CeIrAl4Si2 [P4/mmm] | r²SCAN (remark: doubtful) | formation energy: -0.69 eV/atom
C7H4Cl2O [P21] | LDA (remark: doubtful: it includes the strain energy of another functional's geometry) | formation energy: -0.18 eV/atom
Ag2 Au1 Ga6 Ni3 Pd3 [R3] | LDA (remark: doubtful: it includes the strain energy of another functional's geometry) | formation energy: -0.32 eV/atom
ordered Cs0.5Rb1.5PBr5 [Pmm2] | PBEsol | formation energy: -1.20 eV/atom
Ga3 La3 Pd2 Rh1 [P-62m] | OFR2 (remark: doubtful: it includes the strain energy of another functional's geometry) | formation energy: -0.85 eV/atom
As6 Mo1 Nb2 [C222] | PET-OMAD-S (machine-learned potential) (remark: doubtful: it relaxed to a cell whose proportions differ from the given one's by over 8%) | formation energy: -0.20 eV/atom
Si4 Ti3 V2 [P21/c] | MS-PBEl (remark: doubtful: it includes the strain energy of another functional's geometry) | formation energy: -0.53 eV/atom
Ca6 Sr1 [R-3] | PBEsol | formation energy: 0.02 eV/atom
Ca1 Na2 Se4 Si1 [I-42m] | HSE06 | formation energy: -1.21 eV/atom
Ni1 Pt2 Zn1 [I4/mmm], FM ordering | HSE06 (remark: doubtful: it includes the strain energy of another functional's geometry) | formation energy: -0.56 eV/atom
SrMg2Au2Sn2 [R-3m] | rMS-RPBEl | formation energy: -0.58 eV/atom
Ag1 Cu2 Ir1 [P2/m] | optB86b-vdW | formation energy: 0.22 eV/atom
Pb3 Si5 Y4 [C2] | LDA (remark: doubtful: it includes the strain energy of another functional's geometry) | formation energy: -0.35 eV/atom
Cr1 Sb1 Ti1 [Pnma] | mBEEF (remark: doubtful: it includes the strain energy of another functional's geometry) | formation energy: -0.24 eV/atom
Sc2IrCoGa4 [Amm2] | SCAN+rVV10 (remark: doubtful: it includes the strain energy of another functional's geometry) | formation energy: -0.73 eV/atom
Nb2 Pt1 Zr3 [Cmmm] | r²SCAN | formation energy: -0.33 eV/atom
ordered Ta0.5Nb0.5P [P3m1] | PET-MAD-S 1.6 (machine-learned potential) | formation energy: -0.19 eV/atom
Al3 O7 P1 [R3m] | HSE06 | formation energy: -2.98 eV/atom
ordered Mg0.8Hg0.2S [R-3m] | MACE-MPA-0 (machine-learned potential) | formation energy: -1.11 eV/atom
Hf1 In2 Rh4 Si1 [P4/mmm] | PBEsol | formation energy: -0.61 eV/atom
Ag1 K1 Na2 O2 [I4/mmm] | HSE06 (remark: doubtful: it includes the strain energy of another functional's geometry) | formation energy: -0.97 eV/atom
ordered Sr0.5Ca0.5Pt3Al2 [P6/mmm] | r2SCAN-L | formation energy: -1.04 eV/atom
ordered Ga0.75Al0.25P0.25Sb0.75 [Pmm2] | vdW-DF2 (remark: doubtful: it includes the strain energy of another functional's geometry) | formation energy: -0.18 eV/atom
φ-AgIn2 | PBEsol | formation energy: -0.06 eV/atom
Al1 Au2 La1 O4 [C2/m] | r²SCAN | formation energy: -2.09 eV/atom
Ni7Al [Fm-3m] | r²SCAN | formation energy: -0.20 eV/atom
Ge1 W1 Zr1 [P4/nmm] | LDA (remark: doubtful: it includes the strain energy of another functional's geometry) | formation energy: -0.49 eV/atom
Co1 F5 Lu1 [C2/c] | HSE06 | formation energy: -3.52 eV/atom
Au2 Zr3 [I4/mmm] | r2SCAN+SOC | formation energy: -0.46 eV/atom
ordered FrNa0.5Li0.5S [P-4m2] | HSE06 | formation energy: -1.12 eV/atom
ordered GaP0.2As0.8 [Imm2] | LAK (remark: doubtful: it includes the strain energy of another functional's geometry) | formation energy: -0.49 eV/atom
Ti4RuAu [P4/mmm] | AM05 (remark: doubtful: it includes the strain energy of another functional's geometry) | formation energy: -0.43 eV/atom